When H|Si1Ge2|CH3 at −2.5% strain with 12×10¹² holes per cm² is calculated with VASP (PBE, rigid bands), the electric-field-induced change in E$_{g}$ is -95 meV, the V$_{gate}$ is -0.310 V and the capacitance equivalent thickness is 1.76 nm.